Simulation summary

Task: estimate the hybrid DFT (HSE06) result for intermetallic SrPt2Au3 (No. 191).
Answer: mean density of states in a window of roughly ±0.2 eV centred on EF 0.256 states/eV per atom

Task: estimate the WC result for intermetallic BaSr2Ga (No. 99).
Answer: mean density of states in a window of roughly ±0.2 eV centred on EF 0.852 states/eV per atom and avg. Fermi velocity vF 2.941 10⁵ m/s

Q: What does hybrid DFT (HSE06) give for intermetallic Co4Rh (No. 87)?
A: The mean density of states in a window of roughly ±0.2 eV centred on EF is 0.452 states/eV per atom, the spin polarization ratio near the Fermi energy is -50.00 % and the largest on-site spin moment is 2.103 μ_B.

Q: What does PBEsol+SOC give for MgSc3Co2 (P4/mmm) (remark: doubtful)?
A: The mean density of states in a window of roughly ±0.2 eV centred on EF is 0.618 states/eV per atom.

Q: What does PBEsol+SOC give for MoTeS4 (No. 10) ((100)-plane biaxial strain: +2%)?
A: The mean density of states in a window of roughly ±0.2 eV centred on EF is 0.361 states/eV per atom, the largest on-site spin moment is 1.654 μ_B and the largest orbital moment magnitude on any atom is 0.052 μ_B.

Task: estimate the r2SCAN+rVV10 result for BaAuZnIn (R3m).
Answer: mean density of states in a window of roughly ±0.2 eV centred on EF 0.742 states/eV per atom and avg. Fermi velocity vF 3.962 10⁵ m/s

Task: estimate the WC result for intermetallic Ir2AlGa (No. 225) (cell parameters taken from Ir2ZnGa).
Answer: mean density of states in a window of roughly ±0.2 eV centred on EF 0.421 states/eV per atom and avg. Fermi velocity vF 3.675 10⁵ m/s

Task: estimate the DFT (LDA) result for intermetallic TaTi2W3 (No. 123).
Answer: mean density of states in a window of roughly ±0.2 eV centred on EF 1.333 states/eV per atom

Q: What does DFT (PBEsol) give for intermetallic Pt4Au (No. 87)?
A: The mean density of states in a window of roughly ±0.2 eV centred on EF is 1.452 states/eV per atom.

Task: estimate the rSCAN result for intermetallic Hf3Zn2In (No. 123) (-0.5% uniaxial strain parallel to [001]).
Answer: mean density of states in a window of roughly ±0.2 eV centred on EF 0.741 states/eV per atom

Task: estimate the OFR2 result for La5SbP4 (Immm).
Answer: mean density of states in a window of roughly ±0.2 eV centred on EF 0.092 states/eV per atom

Task: estimate the DFT (PBEsol) result for TaW2S4 (C2/m) (on the lattice of VW2S4).
Answer: mean density of states in a window of roughly ±0.2 eV centred on EF 0.391 states/eV per atom

Q: What does rSCAN give for Cr3Rh (Pm-3m)?
A: The mean density of states in a window of roughly ±0.2 eV centred on EF is 1.311 states/eV per atom and the avg. Fermi velocity vF is 3.976 10⁵ m/s.

Q: What does HISS give for Lu2In2S (R-3m)?
A: The mean density of states in a window of roughly ±0.2 eV centred on EF is 0.430 states/eV per atom.

Q: What does v2-sregTM give for InSbO2 (P63/mmc)?
A: The mean density of states in a window of roughly ±0.2 eV centred on EF is 0.153 states/eV per atom.

Q: What does TM give for Co2Zn2Ge (P-3m1)?
A: The mean density of states in a window of roughly ±0.2 eV centred on EF is 0.617 states/eV per atom.

Task: estimate the DFT (r2SCAN) result for TiMo3C2N2 (I4/mmm).
Answer: mean density of states in a window of roughly ±0.2 eV centred on EF 0.585 states/eV per atom

Task: estimate the r2SCAN+rVV10 result for Hf2Ti2CN3 (P-3m1).
Answer: mean density of states in a window of roughly ±0.2 eV centred on EF 0.289 states/eV per atom

Task: estimate the DFT (PBEsol) result for intermetallic AuPt3 (No. 47) (cell parameters taken from RhPt3).
Answer: mean density of states in a window of roughly ±0.2 eV centred on EF 1.282 states/eV per atom, avg. Fermi velocity vF 3.509 10⁵ m/s, free-carrier plasma energy averaged over all directions 6.792 eV and (ρλ)_avg over directions 5.502 10⁻¹⁶ Ω m²

Task: estimate the hybrid DFT (HSE06) result for the hafnium tungsten niobium carbide HfWNb2C4 (No. 47).
Answer: mean density of states in a window of roughly ±0.2 eV centred on EF 0.252 states/eV per atom

Task: estimate the OFR2 result for NiB2 (P63/mmc).
Answer: mean density of states in a window of roughly ±0.2 eV centred on EF 0.422 states/eV per atom

Q: What does rSCAN give for Hf2Ti2GeSi (No. 99)?
A: The mean density of states in a window of roughly ±0.2 eV centred on EF is 0.773 states/eV per atom.

Task: estimate the DFT (PBEsol) result for ZnSnBi2 (I-42d).
Answer: mean density of states in a window of roughly ±0.2 eV centred on EF 0.105 states/eV per atom, VRH shear modulus G 15.75 GPa, E_Hill 41.76 GPa, stiffness matrix element C11 53.13 GPa, stiffness matrix element C12 33.39 GPa and stiffness matrix element C13 32.82 GPa

Task: estimate the DFT (PBEsol) result for intermetallic WRuCu2 (No. 119).
Answer: mean density of states in a window of roughly ±0.2 eV centred on EF 0.463 states/eV per atom, avg. Fermi velocity vF 3.196 10⁵ m/s, VRH shear modulus G 68.21 GPa, E_Hill 188.2 GPa, stiffness matrix element C11 289.1 GPa and stiffness matrix element C12 263.6 GPa

Task: estimate the TPSS result for the yttrium palladium germanide YPd2Ge2 (No. 139) (+1% uniaxial strain parallel to [100]).
Answer: mean density of states in a window of roughly ±0.2 eV centred on EF 0.500 states/eV per atom

Q: What does DFT (PBEsol) give for intermetallic NbVFe (No. 74) (+2.4% equibiaxial strain in (010), other strain components zero)?
A: The mean density of states in a window of roughly ±0.2 eV centred on EF is 1.303 states/eV per atom, the spin polarization ratio near the Fermi energy is 4.26 %, the largest on-site spin moment is 0.868 μ_B, the energy relative to the unstrained structure is 21.07 meV per atom and the average in-plane stress (tensile positive) is 9.126 GPa.

Q: What does DFT (r2SCAN) give for intermetallic Fe5Ir (No. 65)?
A: The mean density of states in a window of roughly ±0.2 eV centred on EF is 0.524 states/eV per atom, the spin polarization ratio near the Fermi energy is -42.40 % and the largest on-site spin moment is 2.915 μ_B.

Task: estimate the DFT (PBEsol) result for V4Ga2CN (No. 164) (remark: doubtful: the average over energy may be far from the value at the Fermi level itself, and can even change the other way).
Answer: mean density of states in a window of roughly ±0.2 eV centred on EF 0.625 states/eV per atom

Task: estimate the DFT (PBEsol) result for intermetallic Ga3Sn (No. 221) (remark: doubtful).
Answer: mean density of states in a window of roughly ±0.2 eV centred on EF 0.362 states/eV per atom and avg. Fermi velocity vF 13.31 10⁵ m/s

Task: estimate the BEEF-vdW result for TaPdTe3S (P3m1).
Answer: mean density of states in a window of roughly ±0.2 eV centred on EF 0.577 states/eV per atom

Q: What does hybrid DFT (HSE06) give for Sr2IrNi2 (Immm)?
A: The mean density of states in a window of roughly ±0.2 eV centred on EF is 0.367 states/eV per atom.

Task: estimate the DFT (LDA) result for intermetallic Pd7Ni (No. 225).
Answer: mean density of states in a window of roughly ±0.2 eV centred on EF 1.911 states/eV per atom, spin polarization ratio near the Fermi energy -26.71 % and largest on-site spin moment 0.848 μ_B